Simulation summary

Compound; Symmetry; Theory; Remark; Result; expt.
Heusler Rh₂MnSn; Fm3̄m, #225; r²SCAN; metallic, and in good metals electrons carry most of the heat; "PBEsol Wiedemann-Franz electronic thermal conductivity κel at 300 K 52 W m-1 K-1; ratio of bulk to shear moduli (K/G) 2.70; longitudinal speed of sound 5.20 km/s; transverse elastic wave velocity vt 2.59 km/s; average speed of sound 2.91 km/s; Debye temperature θD 349 K; minimum lattice thermal conductivity 0.94 W m-1 K-1"; -
D88 Zr₅Si₃; -; r²SCAN; metallic, and in good metals electrons carry most of the heat; "κe (Wiedemann–Franz, 300 K) 19 W m-1 K-1; ratio of bulk to shear moduli (K/G) 1.51; longitudinal speed of sound 6.57 km/s; transverse elastic wave velocity vt 3.90 km/s; average speed of sound 4.32 km/s; Debye temperature θD 479 K; minimum lattice thermal conductivity 1.1 W m-1 K-1"; Debye temperature 434 K (calorimetric, low-temperature specific heat)
Ti3NbZn2; P4/mmm; r²SCAN; metallic, and in good metals electrons carry most of the heat; "PBEsol Wiedemann-Franz electronic thermal conductivity κel at 300 K 15 W m-1 K-1; ratio of bulk to shear moduli (K/G) 2.57; longitudinal speed of sound 5.20 km/s; transverse elastic wave velocity vt 2.63 km/s; average speed of sound 2.95 km/s; Debye temperature θD 347 K; minimum lattice thermal conductivity 0.91 W m-1 K-1"; -
tetragonal Zr₄AgZn; P4/mmm, #123; r²SCAN; metallic, and in good metals electrons carry most of the heat; "κe (Wiedemann–Franz, 300 K) 12 W m-1 K-1; ratio of bulk to shear moduli (K/G) 2.44; longitudinal speed of sound 4.76 km/s; transverse elastic wave velocity vt 2.45 km/s; average speed of sound 2.75 km/s; Debye temperature θD 297 K; minimum lattice thermal conductivity 0.71 W m-1 K-1"; -
hexagonal Ti₄SnC₂Se; P6̄m2, #187; r²SCAN; metallic, and in good metals electrons carry most of the heat; "κe (Wiedemann–Franz, 300 K) 26 W m-1 K-1; ratio of bulk to shear moduli (K/G) 1.43; longitudinal speed of sound 7.02 km/s; transverse elastic wave velocity vt 4.22 km/s; average speed of sound 4.67 km/s; Debye temperature θD 575 K; minimum lattice thermal conductivity 1.5 W m-1 K-1"; -
orthorhombic CoGaAl; Pnma, #62; r²SCAN; metallic, and in good metals electrons carry most of the heat; "κe (Wiedemann–Franz, 300 K) 41 W m-1 K-1; ratio of bulk to shear moduli (K/G) 1.68; longitudinal speed of sound 5.94 km/s; transverse elastic wave velocity vt 3.42 km/s; average speed of sound 3.80 km/s; Debye temperature θD 462 K; minimum lattice thermal conductivity 1.2 W m-1 K-1"; -
tetragonal Cu₅InP; P4/mmm, #123; r²SCAN; metallic, and in good metals electrons carry most of the heat; "κe (Wiedemann–Franz, 300 K) 72 W m-1 K-1; ratio of bulk to shear moduli (K/G) 2.75; longitudinal speed of sound 4.85 km/s; transverse elastic wave velocity vt 2.40 km/s; average speed of sound 2.70 km/s; Debye temperature θD 336 K; minimum lattice thermal conductivity 0.94 W m-1 K-1"; -
orthorhombic Sc₂GeAs; Cmcm, #63; r²SCAN; metallic, and in good metals electrons carry most of the heat; "κe (Wiedemann–Franz, 300 K) 21 W m-1 K-1; ratio of bulk to shear moduli (K/G) 1.57; longitudinal speed of sound 5.85 km/s; transverse elastic wave velocity vt 3.43 km/s; average speed of sound 3.80 km/s; Debye temperature θD 417 K; minimum lattice thermal conductivity 0.96 W m-1 K-1"; -
tetragonal Ta₂VW₃; P4/mmm, #123; r²SCAN; metallic, and in good metals electrons carry most of the heat; "κe (Wiedemann–Franz, 300 K) 82 W m-1 K-1; ratio of bulk to shear moduli (K/G) 4.01; longitudinal speed of sound 4.53 km/s; transverse elastic wave velocity vt 1.96 km/s; average speed of sound 2.21 km/s; Debye temperature θD 261 K; minimum lattice thermal conductivity 0.74 W m-1 K-1"; -
L12 FePt₃; -; r²SCAN; metallic, and in good metals electrons carry most of the heat; "PBEsol Wiedemann-Franz electronic thermal conductivity κel at 300 K 33 W m-1 K-1; ratio of bulk to shear moduli (K/G) 2.62; longitudinal speed of sound 4.56 km/s; transverse elastic wave velocity vt 2.29 km/s; average speed of sound 2.57 km/s; Debye temperature θD 313 K; minimum lattice thermal conductivity 0.85 W m-1 K-1"; -
monoclinic Hf₆CN₅; C2/m, #12; r²SCAN; metallic, and in good metals electrons carry most of the heat; "κe (Wiedemann–Franz, 300 K) 44 W m-1 K-1; ratio of bulk to shear moduli (K/G) 1.55; longitudinal speed of sound 6.12 km/s; transverse elastic wave velocity vt 3.61 km/s; average speed of sound 4.00 km/s; Debye temperature θD 523 K; minimum lattice thermal conductivity 1.4 W m-1 K-1"; -
tetragonal Ni₂MoGa; P4/mmm, #123; r²SCAN; metallic, and in good metals electrons carry most of the heat; "κe (Wiedemann–Franz, 300 K) 38 W m-1 K-1; ratio of bulk to shear moduli (K/G) 2.40; longitudinal speed of sound 5.95 km/s; transverse elastic wave velocity vt 3.08 km/s; average speed of sound 3.45 km/s; Debye temperature θD 444 K; minimum lattice thermal conductivity 1.3 W m-1 K-1"; -
tetragonal Co₈Ir; I4/mmm, #139; r²SCAN; metallic, and in good metals electrons carry most of the heat; "PBEsol Wiedemann-Franz electronic thermal conductivity κel at 300 K 87 W m-1 K-1; ratio of bulk to shear moduli (K/G) 2.05; longitudinal speed of sound 5.72 km/s; transverse elastic wave velocity vt 3.11 km/s; average speed of sound 3.47 km/s; Debye temperature θD 459 K; minimum lattice thermal conductivity 1.3 W m-1 K-1"; -
TiPdZn2; F-43m; r²SCAN; metallic, and in good metals electrons carry most of the heat; "κe (Wiedemann–Franz, 300 K) 16 W m-1 K-1; ratio of bulk to shear moduli (K/G) 3.93; longitudinal speed of sound 4.86 km/s; transverse elastic wave velocity vt 2.12 km/s; average speed of sound 2.39 km/s; Debye temperature θD 292 K; minimum lattice thermal conductivity 0.85 W m-1 K-1"; -
cubic ZrCu₄Zn; F4̄3m, #216; r²SCAN; metallic, and in good metals electrons carry most of the heat; "κe (Wiedemann–Franz, 300 K) 16 W m-1 K-1; ratio of bulk to shear moduli (K/G) 2.28; longitudinal speed of sound 5.30 km/s; transverse elastic wave velocity vt 2.79 km/s; average speed of sound 3.12 km/s; Debye temperature θD 389 K; minimum lattice thermal conductivity 1.1 W m-1 K-1"; -
V6WMo; Amm2; r²SCAN; metallic, and in good metals electrons carry most of the heat; "κe (Wiedemann–Franz, 300 K) 31 W m-1 K-1; ratio of bulk to shear moduli (K/G) 3.16; longitudinal speed of sound 5.57 km/s; transverse elastic wave velocity vt 2.63 km/s; average speed of sound 2.96 km/s; Debye temperature θD 366 K; minimum lattice thermal conductivity 1.0 W m-1 K-1"; -
cubic Sc₃GaO; Pm3̄m, #221; r²SCAN; metallic, and in good metals electrons carry most of the heat; "κe (Wiedemann–Franz, 300 K) 23 W m-1 K-1; ratio of bulk to shear moduli (K/G) 1.52; longitudinal speed of sound 6.86 km/s; transverse elastic wave velocity vt 4.06 km/s; average speed of sound 4.50 km/s; Debye temperature θD 528 K; minimum lattice thermal conductivity 1.3 W m-1 K-1"; -
tetragonal LaRhSi₃; I4mm, #107; r²SCAN; metallic, and in good metals electrons carry most of the heat; "κe (Wiedemann–Franz, 300 K) 25 W m-1 K-1; ratio of bulk to shear moduli (K/G) 1.85; longitudinal speed of sound 5.90 km/s; transverse elastic wave velocity vt 3.31 km/s; average speed of sound 3.68 km/s; Debye temperature θD 418 K; minimum lattice thermal conductivity 1.0 W m-1 K-1"; Debye temperature 357 K (BaNiSn3 type, calorimetric, low-temperature heat capacity)
trigonal SrScPt₂Ga₂; P3̄m1, #164; r²SCAN; metallic, and in good metals electrons carry most of the heat; "κe (Wiedemann–Franz, 300 K) 32 W m-1 K-1; ratio of bulk to shear moduli (K/G) 2.82; longitudinal speed of sound 3.81 km/s; transverse elastic wave velocity vt 1.87 km/s; average speed of sound 2.10 km/s; Debye temperature θD 228 K; minimum lattice thermal conductivity 0.56 W m-1 K-1"; -
tetragonal PdAuZn; I4mm, #107; r²SCAN; metallic, and in good metals electrons carry most of the heat; "κe (Wiedemann–Franz, 300 K) 120 W m-1 K-1; ratio of bulk to shear moduli (K/G) 5.48; longitudinal speed of sound 3.77 km/s; transverse elastic wave velocity vt 1.44 km/s; average speed of sound 1.64 km/s; Debye temperature θD 197 K; minimum lattice thermal conductivity 0.60 W m-1 K-1"; -
breithauptite (NiSb); P63/mmc; r²SCAN; metallic, and in good metals electrons carry most of the heat; "κe (Wiedemann–Franz, 300 K) 88 W m-1 K-1; ratio of bulk to shear moduli (K/G) 2.12; longitudinal speed of sound 4.83 km/s; transverse elastic wave velocity vt 2.60 km/s; average speed of sound 2.90 km/s; Debye temperature θD 335 K; minimum lattice thermal conductivity 0.84 W m-1 K-1"; -
ZrTiN; Pmmn; r²SCAN; metallic, and in good metals electrons carry most of the heat; "κe (Wiedemann–Franz, 300 K) 18 W m-1 K-1; ratio of bulk to shear moduli (K/G) 1.73; longitudinal speed of sound 6.98 km/s; transverse elastic wave velocity vt 3.99 km/s; average speed of sound 4.43 km/s; Debye temperature θD 542 K; minimum lattice thermal conductivity 1.4 W m-1 K-1"; -
cubic BaIrP; P2₁3, #198; r²SCAN; metallic, and in good metals electrons carry most of the heat; "κe (Wiedemann–Franz, 300 K) 13 W m-1 K-1; ratio of bulk to shear moduli (K/G) 2.80; longitudinal speed of sound 4.14 km/s; transverse elastic wave velocity vt 2.04 km/s; average speed of sound 2.29 km/s; Debye temperature θD 240 K; minimum lattice thermal conductivity 0.57 W m-1 K-1"; -
NiPdCuGa; I-4m2; r²SCAN; metallic, and in good metals electrons carry most of the heat; "κe (Wiedemann–Franz, 300 K) 170 W m-1 K-1; ratio of bulk to shear moduli (K/G) 2.99; longitudinal speed of sound 5.15 km/s; transverse elastic wave velocity vt 2.48 km/s; average speed of sound 2.78 km/s; Debye temperature θD 357 K; minimum lattice thermal conductivity 1.0 W m-1 K-1"; -